Simulation summary

At the r2SCAN level, NbScBa2O6 [P4/mmm] (+3% uniaxial strain along [110], other dimensions held) shows a mean distance to the nearest neighbour of 2.192 Å, a shortest distance from Sc to its first shell of neighbours of 2.089 Å and a longest distance from Sc to its first shell of neighbours of 2.217 Å.

According to PBEsol, ordered Mg0.25Cd0.5Zn0.25S [P3m1] (-3.6% uniaxial strain along [11-20], other dimensions held) has a mean distance to the nearest neighbour of 2.392 Å, a shortest distance from Mg to its first shell of neighbours of 2.408 Å and a longest distance from Mg to its first shell of neighbours of 2.414 Å.

At the PBEsol level, NbTaO5 [Amm2] (remark: doubtful: the cells may differ in a second way, such as a distortion that only some of them made, so their differences needn't come from the stated change) shows a mean distance to the nearest neighbour of 1.925 Å.

According to PBE, rock-salt KCl [Fm-3m] (-3.6% biaxial strain in the (001) plane, other dimensions held) has a mean distance to the nearest neighbour of 3.076 Å, a shortest distance from K to its first shell of neighbours of 3.076 Å and a longest distance from K to its first shell of neighbours of 3.191 Å.

At the PBEsol level, a sheet of In6TeS5 (-1.5% uniaxial strain along a shortest lattice vector) shows a mean distance to the nearest neighbour of 2.535 Å, a height between the outermost atoms of 5.528 Å, a shortest distance from S to its first shell of neighbours of 2.502 Å, a longest distance from S to its first shell of neighbours of 2.528 Å and a transverse strain in the plane of 0.459 %.

According to PBE, Ta3VSi4 [Pmm2] (on the lattice of HfTa3Si4) has a mean distance to the nearest neighbour of 2.652 Å and a mean distance from the V site to its 10 nearest neighbours of 2.766 Å.

According to LDA, ScN [P6_3mc] (on the lattice of InN) has a mean distance to the nearest neighbour of 2.123 Å and a mean distance from the Sc site to its 4 nearest neighbours of 2.136 Å.

At the r2SCAN level, SnHf3O8 [C2/m] (on the lattice of Ge3SnO8) shows a mean distance to the nearest neighbour of 1.969 Å and a mean distance from the Hf site to its 6 nearest neighbours of 1.980 Å.

According to PBEsol, Heusler Co2MnSi [Fm-3m] (+2.25% shear strain between [110] and [001]) has a mean distance to the nearest neighbour of 2.380 Å, a shortest distance from Si to its first shell of neighbours of 2.377 Å and a longest distance from Si to its first shell of neighbours of 2.438 Å.

At the PBE level, a 2D slab of ZrSSe shows a mean distance to the nearest neighbour of 2.616 Å, a height between the outermost atoms of 3.251 Å, a lattice constant a of 3.742 Å, a lattice constant b of 6.471 Å and a mean distance from the Zr site to its 6 nearest neighbours of 2.640 Å.

At the PBEsol level, cubic HfO2 [Fm-3m] (remark: doubtful) shows a mean distance to the nearest neighbour of 2.174 Å, a lattice constant a of 5.021 Å and a mean distance from the Hf site to its 8 nearest neighbours of 2.174 Å. Experiment gives it a = 5.08 Å (cubic fluorite).

According to PBE, alpha-Ge3N4 (-2.4% biaxial strain in the (0001) plane, other dimensions held) has a mean distance to the nearest neighbour of 1.825 Å, a shortest distance from N to its first shell of neighbours of 1.818 Å and a longest distance from N to its first shell of neighbours of 1.844 Å.

At the PBEsol level, ordered KTa0.5Nb0.5O3 [P4/mmm] (+5.4% shear strain between [001] and [100]) shows a mean distance to the nearest neighbour of 2.142 Å, a shortest distance from O to its first shell of neighbours of 1.992 Å and a longest distance from O to its first shell of neighbours of 1.997 Å.

According to PBE, ordered In0.5Ga0.5Sb [P3m1] (+3% uniaxial strain along [1-100], other dimensions held) has a mean distance to the nearest neighbour of 2.765 Å, a shortest distance from In to its first shell of neighbours of 2.847 Å and a longest distance from In to its first shell of neighbours of 2.890 Å.

At the PBE level, CoAgK2F6 [Fm-3m] (+1% biaxial strain in the (001) plane, other dimensions held) (remark: doubtful: the cells may differ in a second way, such as a distortion that only some of them made, so their differences needn't come from the stated change) shows a mean distance to the nearest neighbour of 2.211 Å, a shortest distance from Ag to its first shell of neighbours of 2.337 Å and a longest distance from Ag to its first shell of neighbours of 2.370 Å.

According to PBEsol, Cd4SnSeTe4 [Cm] (on the lattice of SnGe4SeTe4) has a mean distance to the nearest neighbour of 2.938 Å and a mean distance from the Cd site to its 6 nearest neighbours of 2.955 Å.